First-principles data

Crystal  System  Method  Remark  log₁₀ of the reaction probability per gas-surface collision at 300 °C, without blocking by the layer
reaction Rh(EtCp)(cod)* → Rh(cyclo[CH2CH2CHCHCH2CHCHCH])(EtCp)* + H* on Rh(211) precovered with 11.2 H per nm²  1.78 nm² cell, cod: 1,5-cyclooctadiene  harmonic transition-state theory on r²SCAN+rVV10//rev-vdW-DF2  the same calculation in rev-vdW-DF2 missed its lab check on clean surfaces' barriers; the barrier may be too high, as the path starts above the reactants' lowest state; the slab's lower magnetic state isn't used; may be too fast, as any rise to the separated fragments isn't counted  0.0
elementary step *H2O2 → 2 *OH on Mo(110) in the presence of 12.5 preadsorbed CO species per nm²  1.12 nm² cell  harmonic transition-state theory on RPBE//rev-vdW-DF2  any barrier to entering the layer is left out; no saddle was found on the path  -13.6
dissociation of adsorbed CH3CH(CH3)OH into adsorbed CH3C(CH3)OH and H on PF3-precovered Ru(0001) (2.9 PF3 per nm²)  1.02 nm² cell  harmonic transition-state theory on optB88-vdW//rev-vdW-DF2  the same calculation in rev-vdW-DF2 missed its lab check on clean surfaces' barriers; any barrier to entering the layer is left out; may be too fast, as any rise to the separated fragments isn't counted  -1.1
the reaction SiH2I2* → SiH2I* + I* on Co/Si-terminated CoSi(100) precovered with 5.1 I per nm²  1.17 nm² cell  harmonic transition-state theory on RPBE//rev-vdW-DF2  the layer rearranges into a higher form than its reference, and a lower one may exist; the search may have missed a lower arrangement of the layer; any barrier to entering the layer is left out; only an estimate, as no saddle converged  -30.9